Simulation summary

Al (space group #225), S at a vacancy trap site by r2SCAN meta-GGA (remark: not checked against measurements) -> base-10 logarithm of the number of vacancies per host atom needed to bind half of the sulfur atoms at 100 °C -29.8, base-10 logarithm of the number of vacancies per host atom needed to bind half of the sulfur atoms at 400 °C -17.2, base-10 logarithm of the number of vacancies per host atom needed to bind half of the sulfur atoms at 800 °C -11.4
VSi2 (space group #180), bound S–vacancy pair, with the vacancy on the Si site, by PBEsol on rescaled r2SCAN geometries (remark: not checked against measurements) -> base-10 logarithm of the number of vacancies per host atom needed to bind half of the sulfur atoms at 100 °C -94.2, base-10 logarithm of the number of vacancies per host atom needed to bind half of the sulfur atoms at 400 °C -52.6, base-10 logarithm of the number of vacancies per host atom needed to bind half of the sulfur atoms at 800 °C -33.2
Ti2N (space group #136), bound S–vacancy pair, with the vacancy on the N site, by r2SCAN meta-GGA (remark: not checked against measurements; the lowest interstitial has a host atom off its site, which may take a high barrier to reach; in the undisturbed crystal it would dissolve less, bind to vacancies more strongly and perhaps move faster) -> base-10 logarithm of the number of vacancies per host atom needed to bind half of the sulfur atoms at 100 °C -25.6, base-10 logarithm of the number of vacancies per host atom needed to bind half of the sulfur atoms at 400 °C -14.0, base-10 logarithm of the number of vacancies per host atom needed to bind half of the sulfur atoms at 800 °C -8.6